First-principles data

B2GP-PLYP-D3(BJ)//ωB97X-D3(BJ) predicts that the gas-phase dissociative ionization e⁻ + Ru(allyl)I(CO)3 → RuI(CO)3 + allyl⁺ + 2 e⁻ (remark: not checked against measurements) has a thermochemical reaction threshold ΔE(0 K) of 10.85 eV. r2SCAN-D4//ωB97X-D3(BJ) gives the dissociative attachment process e + Si2H5 → H + SiH3SiH⁻ in the gas phase (remark: not checked against measurements) a thermochemical reaction threshold ΔE(0 K) of 1.38 eV. ωB97M-V//ωB97X-D3(BJ) predicts that the gas-phase electron–SiHFI collision process yielding the SiHI⁺ fragment ion, a neutral F atom and 2 free electrons (remark: not checked against measurements) has a thermochemical reaction threshold ΔE(0 K) of 13.73 eV. CCSD(T)//ωB97X-D3(BJ) predicts that e + YCl2(SH) → SH + YCl2+ + 2e (dissociative ionization, gas phase) (remark: not checked against measurements) has a thermochemical reaction threshold ΔE(0 K) of 10.67 eV. ωB97M-V//ωB97X-D3(BJ) predicts that the gas-phase electron–COS collision process yielding the CS⁺ fragment ion, a neutral O atom and 2 free electrons (remark: not checked against measurements) has a thermochemical reaction threshold ΔE(0 K) of 18.44 eV. ωB97M-V//ωB97X-D3(BJ) gives the NCO⁺ + Ge(NCO)3 + 2e⁻ fragmentation channel of gas-phase Ge(NCO)4 under electron impact (remark: not checked against measurements) a thermochemical reaction threshold ΔE(0 K) of 15.76 eV. r2SCAN-D4//ωB97X-D3(BJ) predicts that the electron-impact fragmentation of MoH2Cl gas into a rearranged MoH2⁺ cation and the atomic anion Cl⁻ (remark: not checked against measurements) has a thermochemical reaction threshold ΔE(0 K) of 7.77 eV. B2GP-PLYP-D3(BJ)//ωB97X-D3(BJ) gives the gas-phase dissociative electron attachment e⁻ + MoO2(NMe2)2 → MoO(NMe2)2 + O⁻ (remark: not checked against measurements) a thermochemical reaction threshold ΔE(0 K) of 5.55 eV. CCSD(T)//ωB97X-D3(BJ) predicts that dissociative electron capture by gaseous CH2Br to give CH2 + Br⁻ (remark: not checked against measurements) has a thermochemical reaction threshold ΔE(0 K) of 0.08 eV. ωB97M-V//ωB97X-D3(BJ) gives the gas-phase electron-impact dissociative ionization Co(OH) + e⁻ → OH⁺ + Co + 2e⁻ (remark: not checked against measurements; spin-contaminated) a thermochemical reaction threshold ΔE(0 K) of 16.73 eV. B2GP-PLYP-D3(BJ)//ωB97X-D3(BJ) gives the gas-phase dissociative electron attachment e⁻ + AlCl2(OiPr) → AlCl2⁻ + OiPr (remark: not checked against measurements) a thermochemical reaction threshold ΔE(0 K) of 2.69 eV. ωB97M-V//ωB97X-D3(BJ) gives the gas-phase dissociative electron attachment e⁻ + BCl2(NEt2) → BCl(NEt2)⁻ + Cl (remark: not checked against measurements) a thermochemical reaction threshold ΔE(0 K) of 4.61 eV. B2GP-PLYP-D3(BJ)//ωB97X-D3(BJ) predicts that the gas-phase dissociative ionization e⁻ + Ta(NtBu)(NEtMe) → Ta(NtBu) + NEtMe⁺ (rearranged) + 2 e⁻ (remark: not checked against measurements) has a thermochemical reaction threshold ΔE(0 K) of 9.03 eV. PBE0-D3(BJ)//ωB97X-D3(BJ) gives the gas-phase ion-pair formation e⁻ + AlCl(NHMe) → AlCl⁻ + NHMe⁺ (rearranged) + e⁻ (remark: not checked against measurements) a thermochemical reaction threshold ΔE(0 K) of 8.02 eV. PBE0-D3(BJ)//ωB97X-D3(BJ) gives the gas-phase dissociative ionization e⁻ + WF5(NHMe) → WF4(NHMe)⁺ + F + 2 e⁻ (remark: not checked against measurements) a thermochemical reaction threshold ΔE(0 K) of 12.50 eV. B2GP-PLYP-D3(BJ)//ωB97X-D3(BJ) gives the gas-phase dissociative ionization e⁻ + MoO2Cl2(SMe2) → MoO2Cl(SMe2)⁺ + Cl + 2 e⁻ (remark: not checked against measurements) a thermochemical reaction threshold ΔE(0 K) of 10.55 eV. r2SCAN-D4//ωB97X-D3(BJ) predicts that the gas-phase dissociative electron attachment e⁻ + Si(vinyl)F2 → Si(vinyl)F⁻ + F (remark: not checked against measurements) has a thermochemical reaction threshold ΔE(0 K) of 4.30 eV. B2GP-PLYP-D3(BJ)//ωB97X-D3(BJ) gives the gas-phase dissociative electron attachment e⁻ + iBu → iPr + CH2⁻ (parent molecule: isobutyl radical) (remark: not checked against measurements) a thermochemical reaction threshold ΔE(0 K) of 3.46 eV. B2GP-PLYP-D3(BJ)//ωB97X-D3(BJ) predicts that the gas-phase dissociative ionization e⁻ + IrCl2 → IrCl + Cl⁺ + 2 e⁻ (remark: not checked against measurements) has a thermochemical reaction threshold ΔE(0 K) of 16.79 eV. r2SCAN-D4//ωB97X-D3(BJ) gives the gas-phase dissociative ionization e⁻ + GaHI → GaI + H⁺ + 2 e⁻ (remark: not checked against measurements) a thermochemical reaction threshold ΔE(0 K) of 14.82 eV. PBE0-D3(BJ)//ωB97X-D3(BJ) predicts that the gas-phase dissociative electron attachment e⁻ + ZnEt2 → ZnEt + C2H5⁻ (remark: not checked against measurements) has a thermochemical reaction threshold ΔE(0 K) of 3.04 eV. CCSD(T)//ωB97X-D3(BJ) predicts that e + Nb(SH)4 → SH + Nb(SH)3+ + 2e (dissociative ionization, gas phase) (remark: not checked against measurements) has a thermochemical reaction threshold ΔE(0 K) of 10.85 eV. r2SCAN-D4//ωB97X-D3(BJ) gives the dissociative (e,2e) ionization of gas-phase Ta(SH) to Ta⁺ and neutral SH (remark: not checked against measurements; a ground state's spin is unsure; an atom's spin-orbit lowering may be too small) a thermochemical reaction threshold ΔE(0 K) of 10.87 eV. r2SCAN-D4//ωB97X-D3(BJ) gives the gas-phase electron–MnO(OH)2 collision process yielding the Mn(OH)2⁺ fragment ion, a neutral O atom and 2 free electrons (remark: not checked against measurements) a thermochemical reaction threshold ΔE(0 K) of 12.77 eV.